Calculated properties

| crystal | space group | system | method | remark | result | experiment |
|---|---|---|---|---|---|---|
| GeSiC$_{2}$ | P$\bar{4}$m2, No. 115 | +2% biaxial strain parallel to (001) | PBEsol on HSE06 bands + spin-orbit coupling | doubtful | electron mobility (strain-plane average, 300 K) 748.8 cm2/V·s; one-third of the trace of the hole mobility tensor at 300 K 202.1 cm2/V·s; average hole mobility in the strained plane at 300 K 201.6 cm2/V·s; hole mobility μ$_{h}$ normal to the plane of strain at 300 K 203.1 cm2/V·s | - |
| 4H-silicon carbide | P6$_{3}$mc, No. 186 | -3.6% biaxial strain parallel to (0001) | PBEsol on HSE06 bands + spin-orbit coupling | doubtful | electron mobility (strain-plane average, 300 K) 1240 cm2/V·s | unstrained SiC (4H, P63mc): electron mobility 1000 cm²/(V s) (bulk mobility) |